Simulation summary

formula; symmetry; system; theory; remark; mean electron effective mass [electron masses]; lab value
AlSiTaO₆; P4₂nm; -; mBJ; -; 1.22; -
MgHg₅S₆; R32; -; TASK; -; 0.13; -
SrTiV₂O₈; P-3m1; -; r²SCAN; -; 1.09; -
Li2SrGeSe4; I-42m; -; DFT-LDA; -; 0.34; -
AgTaO3; C2/m; at 1.5 GPa; r²SCAN; -; 0.52; -
Li3AcAs2; P-3m1; -; HSE12; -; 0.31; -
Tl₂CdPbS₄; P4/nbm; -; r²SCAN; doubtful: the gap is so narrow that the bands may be inverted; 0.33; -
C₂₀H₁₃Br₂As; P-1; -; optB86b-vdW; -; 2.71; -
BiSeI; P2₁/m; +1% (100) biaxial strain, out-of-plane dimension fixed; r2SCAN+D3(BJ); -; 0.26; -
ordered Rb₀.₅Na₀.₅Cu₂Cl₂I; Pm; -; r²SCAN; -; 0.39; -
ZrS₃; Cmcm; pressurized to 4.5 GPa; rev-vdW-DF2; -; 0.41; -
C₄H₃F₂N; Pbca; pressurized to 3 GPa; r2SCAN+D3(BJ); -; 0.65; -
wurtzite MgTe; -; strained +3.6% in shear between [1-100] and [11-20]; r2SCAN+rVV10; -; 0.19; -
In₂O₃; C2/m; ε_biax = -1.5% in the (001) plane; r²SCAN; -; 0.16; unstrained In2O3 (Ia-3): electron mass 0.3 m_e (crystalline)
N-Nb₂O₅; -; ε_biax = -1% in the (001) plane; r²SCAN; -; 0.71; Nb2O5 (α): electron mass 4 m_e (oxygen-deficient, n-type, Seebeck effect)
AlGaO3; C2/c; +1.6% biaxial strain in the (001) plane; SOGGA; -; 0.31; -